crystal & space group & case & functional & remark & result \\
\hline
amorphous In-Zn oxide (In:Zn = 1:5) & - & O atom (neighbours Zn at 1.98 Å (which has 4 O), Zn at 2.00 Å (4 O), In at 2.08 Å (5 O), In at 2.29 Å (6 O)), defect-free, quenched sample 5 & r2SCAN ΔSCF & not checked against measurements; a learned potential made the glass & O 1s BE shift vs. mean O BE of the defect-free film -0.21 eV \\
amorphous gallium zinc oxide with an atomic Ga:Zn ratio of 1:1 & - & O atom (neighbours Ga at 1.84 Å (which has 4 O), Ga at 1.86 Å (4 O), Zn at 1.95 Å (4 O)), pristine, quenched model 6 & HSE06 ΔSCF on r2SCAN geometries & not checked against measurements; a learned potential made the glass & O 1s BE shift vs. mean O BE of the defect-free film 0.43 eV \\
amorphous indium gallium oxide with an atomic In:Ga ratio of 1:1 & - & O atom (neighbours Ga at 1.96 Å (which has 4 O), Ga at 2.00 Å (4 O), In at 2.15 Å (5 O), In at 2.23 Å (6 O); 2.98 Å from the defect) at an O vacancy (charge +2; the missing O was bonded to 1 In and 2 Ga; nearest metals In at 2.2 Å, Ga at 2.4 Å, Ga at 2.8 Å, In at 2.9 Å and In at 3.4 Å) & HSE06 ΔSCF on r2SCAN geometries & not checked against measurements; a learned potential made the glass; includes a lasting rearrangement of the glass; without the cell's charged background, about 0.2 eV higher per unit of positive charge & O 1s BE shift vs. mean O BE of the defect-free film 1.10 eV \\
amorphous In-Ga-Zn-O (In:Ga:Zn = 3:2:1) & - & O atom (neighbours Ga at 1.90 Å (which has 4 O), Ga at 1.93 Å (4 O), Ga at 2.21 Å (5 O), In at 2.22 Å (6 O)), pristine, quenched model 4 & LAK ΔSCF on r2SCAN geometries & not checked against measurements; a learned potential made the glass & O 1s BE shift vs. mean O BE of the defect-free film 0.67 eV \\
amorphous In-Ga-Zn-O (In:Ga:Zn = 1:1:4) & - & O atom (of a hydroxyl; neighbours Zn at 1.97 Å (which has 5 O), Zn at 2.07 Å (5 O), Zn at 2.09 Å (5 O); H at 0.970 Å; 0.97 Å from the defect) at interstitial H (charge +1; as a hydroxyl; nearest metals Zn at 2.4 Å, Zn at 2.4 Å, Zn at 2.5 Å, Zn at 2.7 Å and In at 2.7 Å) & r2SCAN ΔSCF & a learned potential made the glass; without the cell's charged background, about 0.2 eV higher per unit of positive charge & O 1s BE shift vs. mean O BE of the defect-free film 1.05 eV \\
amorphous In-Ga-Zn-O (In:Ga:Zn = 10:1:1) & - & O atom (neighbours In at 2.15 Å (which has 5 O), In at 2.16 Å (5 O), In at 2.16 Å (4 O), In at 2.52 Å (5 O); 2.48 Å from the defect) at an O vacancy holding one H (charge -1; as H on metal; the missing O was bonded to 3 In and 1 Ga; nearest metals In at 1.8 Å, Ga at 1.9 Å, In at 2.4 Å, In at 2.8 Å and In at 3.4 Å) & r2SCAN ΔSCF & not checked against measurements; a learned potential made the glass; it may ionize in a larger cell; metals trap two of the electrons, and in HSE06 such forms are almost never as stable as charge +1; without the cell's charged background, about 0.2 eV higher per unit of positive charge & O 1s BE shift vs. mean O BE of the defect-free film -0.23 eV \\
InGaZnO4 in the amorphous state & - & O atom (neighbours Ga at 1.81 Å (which has 4 O), Zn at 1.97 Å (5 O), In at 2.12 Å (4 O); 3.86 Å from the defect) at interstitial H (charge -1; as H on metal; nearest metals In at 1.8 Å, In at 2.2 Å, Zn at 2.4 Å, Ga at 3.1 Å and Ga at 3.3 Å) & LAK ΔSCF on r2SCAN geometries & not checked against measurements; a learned potential made the glass; usually not the lowest form at this charge; includes a lasting rearrangement of the glass; without the cell's charged background, about 0.2 eV higher per unit of positive charge & O 1s BE shift vs. mean O BE of the defect-free film -0.12 eV \\
Ru(0001)-(2×2) with 0.25 ML of O in hcp sites & - & O atom (bonded to N) of intact adsorbed Co(CO)3(NO), 0.99 nm⁻² coverage & RPBE ΔSCF on r2SCAN+rVV10 geometries & not checked against measurements & ΔBE(O 1s) vs. O bonded to N in Co(CO)3(NO)(g) (adsorbate-free surface work function Φ added) -2.51 eV \\
a-Al2O3/a-InGaZn4O7 stack & - & O atom (bonded to 1 N at 1.54 Å and 2 Al at 1.77 to 1.84 Å; bonded to the added N; 5.1 Å into the amorphous Al2O3 from the interface) at an O vacancy with added N (charge +1; 5.3 Å into the amorphous Al2O3 from the interface) in a stack & HSE06 ΔSCF & atoms' shifts narrowly missed their lab check; one small model of the interface & O 1s chemical shift relative to the same atom in the absence of the defect 2.32 eV \\
amorphous In-Ga-Zn-O (In:Ga:Zn = 5:1:6) & - & O atom (neighbours Ga at 1.91 Å (which has 3 O), In at 2.10 Å (5 O), In at 2.20 Å (5 O); 3.1 Å from the defect) at an O vacancy with one H 2.0 Å away (charge -1; as H on metal; the missing O was bonded to 1 In, 1 Ga and 1 Zn; the metals nearest to the vacant site are Zn at 1.6 Å, Ga at 1.7 Å, In at 2.3 Å, Zn at 3.4 Å and In at 3.4 Å) & LAK ΔSCF on r2SCAN geometries & not checked against measurements; a learned potential made the glass; it may ionize in a larger cell; metals trap two of the electrons, and in HSE06 such forms are almost never as stable as charge +1; without the cell's charged background, about 0.2 eV higher per unit of positive charge & O 1s BE shift vs. mean O BE of the defect-free film -0.64 eV \\
amorphous indium gallium oxide with an atomic In:Ga ratio of 1:2 & - & O atom (of a hydroxyl; neighbours Ga at 1.97 Å (which has 4 O), In at 2.21 Å (6 O), In at 2.42 Å (6 O); H at 0.995 Å; 1.0 Å from the defect) at interstitial H (charge +1; as a hydroxyl; nearest metals Ga at 2.3 Å, In at 2.6 Å, In at 2.6 Å, Ga at 2.7 Å and Ga at 2.7 Å) & HSE06 ΔSCF on r2SCAN geometries & a learned potential made the glass; without the cell's charged background, about 0.2 eV higher per unit of positive charge & O 1s BE shift vs. mean O BE of the defect-free film 1.26 eV \\
amorphous Al2O3 on amorphous SiO2 & - & O atom (bonded to 1 Si at 1.68 Å and 2 Al at 1.89 to 1.97 Å; 2.3 Å from the defect's centre; 0.6 Å into the amorphous SiO2 from the interface) at an O vacancy with added H (charge -1; 1.4 Å into the amorphous Al2O3 from the interface) in a stack & PBEsol ΔSCF on HSE06 geometries & atoms' shifts narrowly missed their lab check; one small model of the interface; includes a wider rearrangement of the stack & O 1s chemical shift relative to the same atom in the absence of the defect 1.30 eV; initial-state contribution to the O 1s core-level shift relative to the same atom without the defect 1.61 eV; O 1s ΔBE, final-state part (with defect minus without, same atom) -0.31 eV \\
monoclinic HfO2(001) slab supported on non-crystalline SiO2 & - & O atom (bonded to 1 O at 1.44 Å and 2 Hf at 2.05 to 2.65 Å; 3.1 Å from the defect's centre; 0.3 Å into the monoclinic HfO2 from the interface) at Y on Hf's site (charge +1; 1.0 Å into the monoclinic HfO2 from the interface) in a stack & PBEsol ΔSCF on HSE06 geometries & atoms' shifts narrowly missed their lab check; one small model of the interface; a final state kept from drawing electrons into an empty level & O 1s XPS chemical shift from the mean line inside the monoclinic HfO2 layer of the defect-free stack 2.58 eV; initial-state component of the O 1s CLS vs. the mean line in the interior of pristine m-HfO2 2.37 eV; final-state relaxation contribution to the O 1s BE shift relative to the average for atoms inside pristine monoclinic HfO2 0.21 eV \\
amorphous Ga2O3 & - & O atom (neighbours Ga at 1.83 Å (which has 4 O), Ga at 1.88 Å (4 O), Ga at 2.02 Å (4 O); H at 2.23 Å; 2.1 Å from the defect) at an O vacancy holding one H (charge +1; as H on metal; the missing O was bonded to 3 Ga; nearest metals Ga at 1.7 Å, Ga at 1.9 Å, Ga at 2.3 Å, Ga at 3.0 Å and Ga at 3.7 Å) & r2SCAN ΔSCF & not checked against measurements; a learned potential made the glass; without the cell's charged background, about 0.2 eV higher per unit of positive charge & O 1s BE shift vs. mean O BE of the defect-free film 0.17 eV \\
In2O3 in the amorphous state & - & O atom (neighbours In at 2.06 Å (which has 5 O), In at 2.12 Å (6 O), In at 2.15 Å (6 O); 3.86 Å from the defect) at an O vacancy (charge +2; the missing O was bonded to 4 In; nearest metals In at 2.1 Å, In at 2.1 Å, In at 2.6 Å, In at 3.0 Å and In at 3.5 Å) & r2SCAN ΔSCF & not checked against measurements; a learned potential made the glass; without the cell's charged background, about 0.2 eV higher per unit of positive charge & O 1s BE shift vs. mean O BE of the defect-free film -0.32 eV \\
Al2O3 film on the GaN(0001) substrate & - & O atom (bonded to 3 Al at 1.75 to 1.92 Å; 2.6 Å from the defect's centre; 2.8 Å into the amorphous Al2O3 from the interface at the Ga face (0001) of GaN) at an O vacancy with added 2 F (charge 0; 0.7 Å into the amorphous Al2O3 from the interface at the Ga face (0001) of GaN) in a stack & HSE06 ΔSCF & atoms' shifts narrowly missed their lab check; one small model of the interface; the glass has partly ordered & O 1s chemical shift relative to the same atom in the absence of the defect -0.45 eV \\
amorphous In-Ga-Zn-O (In:Ga:Zn = 1:2:1) & - & O atom (of a hydroxyl; neighbours Ga at 1.89 Å (which has 4 O), In at 2.23 Å (6 O); H at 0.975 Å; 0.98 Å from the defect) at interstitial H (charge +1; as a hydroxyl; nearest metals Ga at 2.5 Å, In at 2.7 Å, In at 3.0 Å, Zn at 3.0 Å and Ga at 3.1 Å) & r2SCAN ΔSCF & a learned potential made the glass; without the cell's charged background, about 0.2 eV higher per unit of positive charge & O 1s BE shift vs. mean O BE of the defect-free film 1.72 eV \\
amorphous In-Zn oxide (In:Zn = 2:1) & - & O atom (neighbours Zn at 2.04 Å (which has 4 O), In at 2.07 Å (5 O), In at 2.11 Å (5 O), Zn at 2.15 Å (4 O); 3.03 Å from the defect) at interstitial H (charge -1; as H on metal; nearest metals Zn at 1.6 Å, Zn at 2.4 Å, In at 2.7 Å, In at 3.3 Å and In at 3.4 Å) & r2SCAN ΔSCF & not checked against measurements; a learned potential made the glass; usually not the lowest form at this charge; without the cell's charged background, about 0.2 eV higher per unit of positive charge & O 1s BE shift vs. mean O BE of the defect-free film 0.41 eV \\
hydroxylated anatase TiO2(001) surface (4.7 terminal OH/nm²) & - & O atom (in C2H8NOTi; bonded to H and Ti) of the adsorbed product of the step (O)2Ti(NMe2)2* + H2O → (O)2Ti(NMe2)(OH)* + HNMe2 (earlier: Ti(NMe2)4 binds at O-H and loses NMe2 as HNMe2, then the grafted group loses NMe2 as HNMe2 to another O-H), 0.78 nm⁻² coverage & r2SCAN ΔSCF on r2SCAN+rVV10 geometries & not checked against measurements; the real surface's full reconstruction is left out; one NMe2 had taken a further hydrogen beforehand, which the equation doesn't show; the product may have lower forms & O 1s binding energy shift relative to O bonded to 2 H in gas-phase H2O -2.30 eV; initial-state contribution to the oxygen 1s chemical shift from oxygen with 2 bonded hydrogen neighbours in H2O vapour 1.07 eV; screening term in ΔEB(O 1s) relative to O bound to 2 H in H2O(g) -3.37 eV \\
monolayer WSe2 capped with amorphous Al2O3 & - & O atom (bonded to 2 Al at 1.71 to 1.75 Å with an angle of 132°; 0.0 Å from the defect's centre; 1.3 Å into the amorphous Al2O3 from the interface) at an O dangling bond (backed by two Al) (charge -1; 1.3 Å into the amorphous Al2O3 from the interface) in a stack & r2SCAN ΔSCF on HSE06+D3(BJ) geometries & atoms' shifts narrowly missed their lab check; one small model of the interface & EB − ⟨EB⟩ for O 1s (average taken inside the amorphous Al2O3 without the defect) -2.27 eV \\
amorphous In-Ga-Zn-O (In:Ga:Zn = 4:1:1) & - & O atom (neighbours In at 2.03 Å (which has 4 O), Zn at 2.07 Å (5 O), In at 2.08 Å (5 O); 2.81 Å from the defect) at an O vacancy (charge 0; the missing O was bonded to 4 In; nearest metals In at 2.0 Å, In at 2.1 Å, In at 2.5 Å, In at 2.7 Å and Ga at 3.4 Å) & LAK ΔSCF on r2SCAN geometries & not checked against measurements; a learned potential made the glass & O 1s BE shift vs. mean O BE of the defect-free film 0.13 eV \\
amorphous gallium zinc oxide with an atomic Ga:Zn ratio of 2:1 & - & O atom (neighbours Ga at 1.83 Å (which has 4 O), Ga at 1.84 Å (4 O), Zn at 1.94 Å (4 O); 2.24 Å from the defect) at an O vacancy holding one H (charge +1; as H on metal; the missing O was bonded to 2 Ga and 1 Zn; nearest metals Ga at 1.6 Å, Zn at 2.4 Å, Ga at 2.4 Å, Ga at 3.1 Å and Ga at 3.1 Å) & LAK ΔSCF on r2SCAN geometries & not checked against measurements; a learned potential made the glass; without the cell's charged background, about 0.2 eV higher per unit of positive charge & O 1s BE shift vs. mean O BE of the defect-free film 0.37 eV \\
amorphous gallium zinc oxide with an atomic Ga:Zn ratio of 1:5 & - & O atom (of a hydroxyl; neighbours Zn at 1.98 Å (which has 4 O), Zn at 2.12 Å (4 O), Zn at 2.25 Å (3 O); H at 0.994 Å; 0.99 Å from the defect) at interstitial H (charge -1; as a hydroxyl; nearest metals Zn at 2.5 Å, Zn at 2.5 Å, Zn at 2.8 Å, Zn at 2.9 Å and Ga at 3.0 Å) & r2SCAN ΔSCF & a learned potential made the glass; metals trap two of the electrons, and in HSE06 such forms are almost never as stable as charge +1; includes a lasting rearrangement of the glass; without the cell's charged background, about 0.2 eV higher per unit of positive charge & O 1s BE shift vs. mean O BE of the defect-free film 1.63 eV \\
(101) surface of α-cristobalite SiO2 with a single-silanol density of 4.9 nm⁻² & - & O atom (in C3H9O5Si; bonded to O and Si) of the adsorbed product of the step O-SiMe(OMe)2* + O3 → O-Si(OMe)2(OOOMe)* (earlier: SiMe(OMe)3 binds at O-H and loses OMe as MeOH), 0.61 nm⁻² coverage & HSE06 ΔSCF on r2SCAN+rVV10 geometries & not checked against measurements; the product may have lower forms; less sure, as electrons probably drifted into a level that the hole pulls down & chemical shift ΔEb of the oxygen 1s binding energy relative to oxygen bonded to oxygen in O3 vapour -3.19 eV \\
monoclinic HfO2 & P21/c & complex of a Zr substitutional on Hf and an Al substitutional on Hf, charge -1, atom: O with 1 Al at 1.94 Å, 1 Zr at 2.09 Å and 1 Hf at 2.14 Å, 1.9 Å from the defect & PBEsol ΔSCF on r2SCAN geometries & such values missed their lab check & O 1s BE shift referenced to the same crystallographic site in the pristine host -0.42 eV; O 1s core-level shift with respect to the site-averaged pristine bulk value -0.66 eV \\
baddeleyite (ZrO2) & - & complex of an Y substitutional on Zr and a C substitutional on O, charge +3, on the O site with 3 Zr at 2.05 to 2.16 Å, atom: O with 1 C at 1.30 Å, 2 Zr at 2.27 to 2.57 Å and 1 Y at 2.29 Å, 1.3 Å from the defect & r2SCAN ΔSCF & such values missed their lab check & O 1s BE shift referenced to the same crystallographic site in the pristine host 3.64 eV; O 1s core-level shift with respect to the site-averaged pristine bulk value 3.42 eV; initial-state O 1s binding-energy shift with respect to the corresponding site in the pristine crystal 3.08 eV; final-state contribution to the O 1s core-level shift relative to the same site in the perfect crystal 0.56 eV \\
nitrided SiO2 on Si(001) & - & added O atom (bonded to 1 H at 0.96 Å and 1 Si at 1.69 Å with an angle of 110°; 0.9 Å into the Si from the interface) at a regular Si-Si bond with added H and OH (charge 0; 1.0 Å into the Si from the interface) in a stack & HSE06 ΔSCF & atoms' shifts narrowly missed their lab check; one small model of the interface; includes this model's interface dipole & EB − ⟨EB⟩ for O 1s (average taken inside the amorphous SiO2 without the defect) -0.37 eV \\
amorphous indium zinc oxide with an atomic In:Zn ratio of 1:2 & - & O atom (neighbours Zn at 1.94 Å (which has 5 O), Zn at 1.97 Å (4 O), Zn at 1.97 Å (5 O), Zn at 2.02 Å (4 O); 2.39 Å from the defect) at interstitial H (charge -1; as H on metal; nearest metals Zn at 1.7 Å, Zn at 1.7 Å, Zn at 2.6 Å, Zn at 2.7 Å and Zn at 2.9 Å) & LAK ΔSCF on r2SCAN geometries & not checked against measurements; a learned potential made the glass; usually not the lowest form at this charge; includes a lasting rearrangement of the glass; without the cell's charged background, about 0.2 eV higher per unit of positive charge & O 1s BE shift vs. mean O BE of the defect-free film -0.56 eV \\
amorphous In-Ga-Zn oxide (In:Ga:Zn = 1:4:1) & - & O atom (neighbours Ga at 1.82 Å (which has 3 O), Ga at 1.86 Å (5 O), Zn at 2.02 Å (5 O); 2.86 Å from the defect) at interstitial H (charge -1; as H on metal; nearest metals Ga at 1.6 Å, Zn at 1.8 Å, Ga at 2.8 Å, Ga at 2.9 Å and In at 3.1 Å) & r2SCAN ΔSCF & not checked against measurements; a learned potential made the glass; usually not the lowest form at this charge; includes a lasting rearrangement of the glass; without the cell's charged background, about 0.2 eV higher per unit of positive charge & O 1s BE shift vs. mean O BE of the defect-free film -0.57 eV \\
MgO & - & complex of a Na substitutional on Mg and an Al substitutional on Mg, charge 0, atom: O with 1 Al at 1.94 Å, 4 Mg at 2.02 to 2.27 Å and 1 Na at 2.22 Å, 1.9 Å from the defect & r2SCAN ΔSCF & such values missed their lab check & change in oxygen 1s binding energy from its perfect-crystal value 0.02 eV; initial-state term of ΔEB(O 1s) (defective minus perfect crystal) 0.00 eV; screening contribution to the O 1s binding-energy shift with respect to the pristine crystal 0.02 eV \\
amorphous gallium zinc oxide with an atomic Ga:Zn ratio of 1:2 & - & hydroxyl's O at interstitial H (charge +1) & HSE06 ΔSCF on r2SCAN geometries & a learned potential made the glass; without the cell's charged background, about 0.2 eV higher per unit of positive charge; most sites include a lasting rearrangement of the glass & mean O 1s core-level binding-energy shift over the 9 sites bonded to 3 Zn (relative to the O mean in the defect-free film) 1.47 eV \\
a-HfO2/a-InGa3Zn2O8 stack & - & O atom (bonded to 1 H at 0.96 Å, 1 Ga at 1.85 Å and 1 In at 2.34 Å; bonded to the added H; 3.4 Å into the amorphous InGa3Zn2O8 from the interface) at C on O's site with added H (charge +7; 2.9 Å into the amorphous InGa3Zn2O8 from the interface) in a stack & r2SCAN ΔSCF on HSE06 geometries & atoms' shifts narrowly missed their lab check; one small model of the interface; includes a wider rearrangement of the stack; an unsure alignment; atoms move off their sites & O 1s chemical shift relative to the same atom in the absence of the defect 2.68 eV \\